DFT results

DFT-PBE predicts that wurtzite GaAs (+1.2% uniaxial strain along [11-20]) has an average transverse strain of -0.262 %.
DFT-PBEsol predicts that hexagonal BaHfNi₄Al₆ (space group P6/mmm, No. 191) (-2% uniaxial strain along [1-100]) has an average transverse strain of 0.616 %.